Compound, Space group, Case, Method, Remark, Smallest-magnitude principal value of the ¹⁹³Ir hyperfine tensor [MHz], Intermediate-magnitude principal value of the ¹⁹³Ir hyperfine tensor [MHz], Largest-magnitude principal value of the ¹⁹³Ir hyperfine tensor [MHz]
β-Si3N4, P63/m, "interstitial Ir, charge +1, spin 1, about S6 symmetry, nucleus: Ir with 6 N at 2.46 Å and 6 Si at 2.81 Å, part of the defect and with the most spin", DFT-HSE06, "transition-metal guests' couplings missed their lab check; much of the isotropic part may be the PAW potential's error; the PAW potential made test molecules' isotropic parts too large; the orbital term is left out, and may be large; the isotropic part lacks core polarization; in a test radical the isotropic part was over 25% off the all-electron value", -153, -153, -176